DFT results

According to HSE, the nitrogen-hydrogen pair (N_O–H_i) in rutile germanium dioxide (net charge +1, electron spin 1/2, roughly Cs local symmetry) has a total net spin on germanium atoms of -0.02 electrons, a total net spin on hydrogen atoms of 0.00 electrons, a total net spin on nitrogen atoms of 0.90 electrons and a total net spin on oxygen atoms of 0.13 electrons.